Calculations on the loss of one Br atom from adsorbed BHBr to the Mo(321) surface, leaving BH* and Br* with rev-vdW-DF2 (remark: this method missed its lab check) yield an activation barrier from the adsorbed reactant of 0.10 eV.
Calculations on the reaction Ru(CH2CHCHCH2)(PhEt)* → Ru(CH2CHCHCH2)* + PhEt* on Ru(0001) precovered with 7.5 NH per nm² (1.59 nm² cell, PhEt: ethylbenzene) with r2SCAN+rVV10//rev-vdW-DF2 (remark: the same calculation in rev-vdW-DF2 missed its lab check on clean surfaces' barriers; the saddle is mainly another motion than the bond's breaking) yield an activation barrier from the adsorbed reactant of 0.40 eV, an energy of the transition state relative to the gas-phase reactant of -1.19 eV and an energy of the transition state less that on the clean surface, both relative to the gas of 2.63 eV.